Computed values

[r2SCAN+rVV10] unsupported monoclinic θ-Al2O3(-201) film (C2/m, 8 cation layers), orientation given in the axes of a 11.8 × 2.9 × 5.6 Å cell, both faces clean (remark: not checked against measurements): tensile surface stress along the 2.90 Å in-plane lattice vector (compression negative) = -4.10 N/m, surface stress component perpendicular to the 2.90 Å axis (positive in tension) = -1.71 N/m, magnitude of the shear component of the surface stress along the 2.90 Å axis = 0.00 N/m